DFT results

At the hybrid DFT (HSE06) level, the (110) surface of CuMg2InS4 (space group I-42m) (ending in CuInS2 over S, from the bulk band edges) shows an ionization energy of 6.36 eV.
According to DFT (r2SCAN), a Ca3SiN3F(0 1 0) slab (space group C2/c) (terminated by 2 Ca over 2 N, from the bulk band edges) has an ionization energy of 2.51 eV.
According to DFT (r2SCAN), an Y2CaS4(0 0 1) slab (space group Pnma) (terminated by S over Y, from the bulk band edges) has an ionization energy of 5.95 eV.
At the r2SCAN+U level, a MoInO4(1 0 0) slab (space group Cmmm) (terminated by O over InMoO2, from the bulk band edges) shows an ionization energy of 6.94 eV.
At the hybrid DFT (HSE06) level, an alpha-Ge3N4(10-10) slab (terminated by 2 Ge over N, from the bulk band edges) shows an ionization energy of 7.13 eV.
According to r2SCAN+rVV10, a laurionite-type BaOHI(0 0 1) slab (terminated by I over H, from the bulk band edges) has an ionization energy of 6.34 eV.
At the r2SCAN+U level, a WNiCa2O6(0 0 1) slab (space group P21/c) (terminated by Ca2O2 over 2 O, from the bulk band edges) shows an ionization energy of 4.81 eV.
According to r2SCAN+rVV10, a UAgBa3S6(11-20) slab (space group R-3c) (terminated by 2 Ba over 2 S, from the bulk band edges) has an ionization energy of 3.73 eV.
According to hybrid DFT (HSE06), a HfCa2S4(0 1 0) slab (space group Cmmm) (terminated by a half-occupied layer of HfS2 over S, from the bulk band edges) has an ionization energy of 6.67 eV.
At the DFT (r2SCAN) level, the (10-10) surface of Gd3ZnAlS7 (space group P63) (ending in half a plane of Zn over S, from the bulk band edges) shows an ionization energy of 6.09 eV.
At the r2SCAN+rVV10 level, a RhTe6Br3(10-10) slab (space group R-3c) (terminated by Br over Te, Te, Te and RhBr, from the bulk band edges) shows an ionization energy of 6.10 eV.
According to r2SCAN+rVV10, the (0001) surface of NiGa2S4 (space group P-3m1) (ending in S over Ga, from the bulk band edges) has an ionization energy of 4.84 eV.
At the hybrid DFT (HSE06) level, a ZnY2O4(3 1 1) slab (space group C2/m) (terminated by ZnO (out of ZnY2O4) over Y2O3 (out of ZnY2O4) and ZnY2O4, from the bulk band edges) shows an ionization energy of 6.64 eV.
At the DFT (r2SCAN) level, a SnP4O12(0 0 1) slab (space group Pbcn) (terminated by O (out of 3 O) over O, O, a half-occupied layer of P, P, O, 2 O (out of 3 O) and Sn, from the bulk band edges) shows an ionization energy of 11.45 eV.
According to hybrid DFT (HSE06), a SnCu2BaSe4(0 1 1) slab (space group Ama2) (terminated by Se over 2 Cu, from the bulk band edges) has an ionization energy of 5.58 eV.
At the hybrid DFT (HSE06) level, the (100) surface of Sn7GeO16 (space group Immm) (ending in 4 O over Sn7GeO8, from the bulk band edges) shows an ionization energy of 9.09 eV.
According to hybrid DFT (HSE06), a Cu2PO4F(2 0 -1) slab (space group C2/c) (terminated by O over F, from the bulk band edges) has an ionization energy of 9.72 eV.
At the r2SCAN+rVV10 level, a 3R-NbS2(0001) slab (terminated by S over Nb, from the bulk band edges) shows an ionization energy of 6.26 eV.
At the DFT (r2SCAN) level, a double perovskite MgBa2TeO6(1 1 0) slab (terminated by 2 O over Ba2MgTeO2, from the bulk band edges) shows an ionization energy of 6.45 eV.
At the DFT (r2SCAN) level, an ordered ZnSe0.75S0.25(11-20) slab (space group R3m) (terminated by Zn4Se3S over Zn4Se3S, from the bulk band edges) shows an ionization energy of 5.93 eV.
According to DFT (r2SCAN), the (01-12) surface of Na2Ta4O11 (space group R-3c) (ending in Na0.5O (out of NaO) over TaO, from the bulk band edges) has an ionization energy of 7.26 eV.
At the hybrid DFT (HSE06) level, the (101) surface of Cu2ScO4 (space group I41/a) (ending in O over O and 3 Cu, from the bulk band edges) shows an ionization energy of 8.24 eV.
According to hybrid DFT (HSE06), a triclinic V2NiO6(0 1 0) slab (terminated by 3 O over V, from the bulk band edges) has an ionization energy of 8.61 eV.
At the hybrid DFT (HSE06) level, a WO3(0 1 0) slab (space group P212121) (terminated by a half-occupied layer of WO over O, from the bulk band edges) shows an ionization energy of 9.55 eV.
According to DFT (r2SCAN), a double perovskite TiMgLa2O6(1 0 -1) slab (terminated by O over O and O, from the bulk band edges) has an ionization energy of 6.31 eV.
At the hybrid DFT (HSE06) level, a Tl5Te2Cl(1 0 1) slab (space group I4/mcm) (terminated by a half-occupied layer of Tl over Te, Tl, Cl, Tl, Te and 3 Tl, from the bulk band edges) shows an ionization energy of 3.79 eV.
At the hybrid DFT (HSE06) level, a Fe2Sr2OSe2F2(1 0 3) slab (space group I4/mmm) (terminated by a half-occupied layer of FeO over Se, from the bulk band edges) shows an ionization energy of 5.31 eV.
At the DFT (r2SCAN) level, the (211) surface of Na4Ga3Ge3O12Br (space group P-43n) (ending in O (out of NaGaGeO2) over half a plane of Na, half a plane of O and GaGe, from the bulk band edges) shows an ionization energy of 7.83 eV.
At the DFT (r2SCAN) level, the (101) surface of CuV2O6 (space group P-1) (ending in O over 2 O, from the bulk band edges) shows an ionization energy of 7.47 eV.
According to hybrid DFT (HSE06), the (001) surface of Ag2BeGeS4 (space group I-4) (ending in half a plane of AgBe over 2 S, from the bulk band edges) has an ionization energy of 6.90 eV.
At the hybrid DFT (HSE06) level, the (110) surface of ScSnTaO6 (space group P42nm) (ending in 3 O over Sc2Sn2Ta2O6, from the bulk band edges) shows an ionization energy of 8.62 eV.
According to DFT (r2SCAN), an AlFe4VSi2(11-20) slab (space group R-3m) (terminated by AlFe4VSi2 over AlFe4VSi2, from the bulk band edges) has an ionization energy of 4.79 eV.